First-principles data

When tetragonal AlEu₂Zn₇ (space group P4̄m2) (+2% uniaxial strain along [110]) is calculated with r²SCAN, the theoretical band-gap energy is 0.00 eV. We ran TASK on triclinic C₂₇H₂₂N₂O (space group P1̄) (at 2 GPa) and found that its theoretical band-gap energy is 2.22 eV. When C10H12P2O4 (space group P-1) (at 1 GPa) is calculated with HSEsol, the theoretical band-gap energy is 4.53 eV. When 2H-copper aluminum oxide (+2.25% shear strain between [1-100] and [0001]) is calculated with MN12-SX, the theoretical band-gap energy is 3.67 eV. When orthorhombic C₂H₂N₂O (space group Pnma) is calculated with GW (G₀W₀@HSE06), the theoretical band-gap energy is 7.97 eV. When Sc2GeTe (space group P3m1) is calculated with LAK, the theoretical band-gap energy is 0.00 eV. We ran HSE on orthorhombic AlNZr₃ (space group Cmcm) (+1.6% biaxial strain in the (010) plane, other dimensions held) and found that its theoretical band-gap energy is 0.00 eV. We ran HSE on orthorhombic CdCsLaTe₃ (space group Cmcm) (+1.5% uniaxial strain along [100], other dimensions held) and found that its theoretical band-gap energy is 2.51 eV. When trigonal Hg₃MgSe₃Te (space group P3m1) (-1.5% biaxial strain in the (11-20) plane) is calculated with MS0, the theoretical band-gap energy is 0.00 eV. When orthorhombic Co₄FeGa₃ (space group Pmmm) is calculated with PBEsol+DMFT, the theoretical band-gap energy is 0.00 eV. When trigonal Pt₃Si₃Ti₂Zr (space group P3m1) (+1% biaxial strain in the (0001) plane) is calculated with HSE, the theoretical band-gap energy is 1.72 eV. We ran HSE on orthorhombic CsCuNpS₃ (space group Cmcm) (+1% uniaxial strain along [010]) (remark: doubtful) and found that its theoretical band-gap energy is 1.86 eV. We ran SG4 on Pb2Mg2SSe3 (space group P4mm) and found that its theoretical band-gap energy is 0.85 eV. When monoclinic AgCu₄Sn (space group C2/m) is calculated with GGA-PBEsol, the theoretical band-gap energy is 0.00 eV. We ran HSE on Ta12RhAuSb2 (space group Pmm2) (+0.8% biaxial strain in the (001) plane) and found that its theoretical band-gap energy is 0.00 eV. Measurements on S (Fddd) at ambient pressure find a band gap of 2.6 eV (300 K). We ran r²SCAN on orthorhombic sulfur (space group Cmcm) (at 3 GPa) and found that its theoretical band-gap energy is 1.21 eV.